PBEsol on rescaled r2SCAN geometries gives interstitial P (P$_\text{i}$) in tetragonal Ti$_{2}$N (P4$_{2}$/mnm) (P takes a site of N and pushes that atom out, under 1 bar of P2, if no compound forms) (remark: not checked against measurements; the lowest interstitial has a host atom off its site, which may take a high barrier to reach; in the undisturbed crystal it would dissolve less, bind to vacancies more strongly and perhaps move faster; beyond the dilute limit, so only a formal value) a log₁₀ solubility of P (P/host atomic ratio) at 100 °C of 1.2 and a log₁₀ solubility of P (P/host atomic ratio) at 400 °C of -1.4.
r2SCAN+rVV10 on rescaled r2SCAN geometries predicts that interstitial P (P$_\text{i}$) in cubic Al (Fm$\bar{3}$m) (under 1 bar each of PH3 and H2, if no compound forms) (remark: not checked against measurements) has a log₁₀ solubility of P (P/host atomic ratio) at 100 °C of -31.0, a log₁₀ solubility of P (P/host atomic ratio) at 400 °C of -16.4 and a log₁₀ solubility of P (P/host atomic ratio) at 800 °C of -9.5.